formula	system	functional	remark	result
amorphous InGaZnO4 (cooled at 270 K/ps)	O atom (bonded to 2 In and 1 Ga; 3.04 Å from the defect) at interstitial H (charge +1; as a hydroxyl; nearest metals Ga at 2.4 Å, Zn at 2.6 Å, Ga at 2.6 Å, In at 2.7 Å and In at 2.7 Å)	DFT-r2SCAN	such values missed their lab check; a learned potential made the glass	¹⁷O quadrupolar coupling constant C_Q 5.12 MHz; asymmetry parameter η of the electric field gradient tensor 0.59
SiO2(101) surface in the α-cristobalite phase with a silanol number of 4.9 OH/nm² (single silanols)	etch step (*O)3SnF + HF(g) → (*O)2SnF2···*OH (HF adding across the Sn-O back bond; Sn in place of the reacting Si atom), lateral cell size: 1.63 nm²	transition-state theory on r²SCAN+rVV10	this method missed its lab check on barriers	common logarithm of the rate in s⁻¹ per empty site for crossing the barrier from the gas at 1 Torr and 600 °C 4.8